Within r²SCAN+D3(BJ), a sheet of monoclinic Hf$_{2}$TiSe$_{6}$ (hafnium titanium selenide) [C2/m] (1 layer) is found to have a cleavage energy of 0.4 J/m².

A sheet of tetragonal CuSnO$_{2}$ (copper tin oxide) [P4mm] (2 layers) was studied in PBE+D3(BJ), where its cleavage energy equals 0.4 J/m².

Within r²SCAN+D3(BJ), a sheet of monoclinic Bi$_{4}$Sb$_{2}$Te$_{9}$ [C2/m] (2 layers) (remark: doubtful) is found to have a cleavage energy of 0.3 J/m².

Within PBE+D3(BJ), a sheet of rhombohedral tungsten disulfide (1 layer) is found to have a cleavage energy of 0.5 J/m².

Within PBE+D3(BJ), a sheet of hexagonal NbSSe [P6$_{3}$mc] (2 layers) is found to have a cleavage energy of 0.6 J/m².

A sheet of AgNO2 [Imm2] (3 layers) was studied in DFT-LDA, where its cleavage energy equals 0.5 J/m².

A sheet of monoclinic BiSbTe$_{3}$ [P2/m] (1 layer) was studied in r²SCAN+D3(BJ), where its cleavage energy equals 0.3 J/m².

Within rev-vdW-DF2, a sheet of Janus PtSSe [P3m1] (1 layer) is found to have a cleavage energy of 0.4 J/m².

Within r²SCAN+D3(BJ), a sheet of rhombohedral bismuth telluride (2 layers) is found to have a cleavage energy of 0.3 J/m².

Within PBE+D3(BJ), a sheet of monoclinic ordered BiSbS$_{1.5}$Te$_{1.5}$ [Cm] (2 layers) is found to have a cleavage energy of 0.4 J/m².

Within PBE+D3, a sheet of tetragonal LiSbSe$_{2}$ [P4/nmm] (1 layer) is found to have a cleavage energy of 0.6 J/m².

A sheet of β-zirconium nitride chloride (1 layer) was studied in PET-OMAD-S+D3(BJ) (machine-learned potential), where its cleavage energy equals 0.4 J/m².

Within r²SCAN+D3(BJ), a sheet of monoclinic ordered Hf$_{0.5}$Zr$_{0.5}$Se$_{2}$ [C2/m] (1 layer) is found to have a cleavage energy of 0.3 J/m².

Within DFT-LDA, a sheet of tetragonal ordered CuS$_{0.5}$Te$_{0.5}$ [P4mm] (1 layer) is found to have a cleavage energy of 0.7 J/m².

A sheet of rhombohedral Hf$_{3}$S$_{5}$Se [R3] (2 layers) was studied in PET-OMat-S+D3(BJ) (machine-learned potential), where its cleavage energy equals 0.4 J/m².

A sheet of InTe [P63/mmc] (2 layers) was studied in MACE-MPA-0+D3(BJ) (machine-learned potential), where its cleavage energy equals 0.3 J/m².

A sheet of SnO [Pmn21] (1 layer) was studied in DFT-LDA, where its cleavage energy equals 0.3 J/m².

Within PET-MAD-S 1.6+D3(BJ) (machine-learned potential), a sheet of trigonal MoSeTe [P$\bar{3}$m1] (3 layers) is found to have a cleavage energy of 0.5 J/m².

Within vdW-DF2, a sheet of PbO [Pmn21] (1 layer) is found to have a cleavage energy of 0.3 J/m².

A sheet of rhombohedral ordered In$_{0.5}$Ga$_{0.5}$Se [R3m] (3 layers) was studied in PBE+D3(BJ), where its cleavage energy equals 0.3 J/m².

Within SevenNet-l3i5+D3(BJ) (machine-learned potential), a sheet of monoclinic Sn$_{5}$ZnO$_{6}$ (tin zinc oxide) [Pm] (2 layers) is found to have a cleavage energy of 0.4 J/m².

Within rev-vdW-DF2, a sheet of trigonal Si$_{3}$H [P$\bar{3}$m1] (2 layers) is found to have a cleavage energy of 0.2 J/m².

Within DFT-LDA, a sheet of monoclinic ZrSnSe$_{4}$ (zirconium tin selenide) [P2/m] (2 layers) is found to have a cleavage energy of 0.3 J/m².

A sheet of rhombohedral BiSbSeTe$_{2}$ [R3m] (2 layers) was studied in r²SCAN+D3(BJ), where its cleavage energy equals 0.3 J/m².